r2SCAN predicts that Ti8AuSn2 [C2/m] has a plasma frequency of 1.74 eV, a rms Fermi velocity of 1.79 ×10⁵ m/s, a resistivity times mean free path of 31.5 ×10⁻¹⁶ Ω m², a lowest plasma frequency of 1.24 eV, a highest plasma frequency of 2.06 eV and a resistivity times mean free path along best axis of 23.3 ×10⁻¹⁶ Ω m².
r2SCAN predicts that RuCs2O2F4 [C2/m, No. 12] has a hole mass (along b) of 17 m_e and a hole mass (along a) of 42 m_e.
r2SCAN+rVV10 predicts that BiY4Sb3 [Pm-3m, No. 221] has a shear modulus of 40.2 GPa, a Young's modulus of 99.7 GPa, a Poisson ratio of 0.24, a density of 6.44 g/cm³, a hydrostatic bulk modulus of 64.4 GPa and a universal anisotropy index of 1.1.
HSE06 predicts that BiKCl6 [P1, No. 1] has a calculated band gap of 3.06 eV.